Task: estimate the PBEsol result for TcAgF6 (R-3).
Answer: lowest optical phonon at the zone centre (negative if imaginary) 78.59 cm⁻¹

Task: estimate the r2SCAN result for Hf2ZrGa3Al6 (Fmmm) (under biaxial strain of +1.6% in the (001) plane).
Answer: lowest optical phonon at the zone centre (negative if imaginary) 65.32 cm⁻¹